Simulation summary

## Ge dangling bond (backed by two Si and one Ge) with N in place of the Ge near the interface of SiO2 on relaxed Si0.25Ge0.75(001), 1.4 Å deep in Si0.25Ge0.75, measured from interface 1
TASK results
remark: one site in one model; shallow levels aren't counted
stable charge state at the VBM of Si0.25Ge0.75: 0.00 e
stable defect charge state at EF = EC of Si0.25Ge0.75: -1 e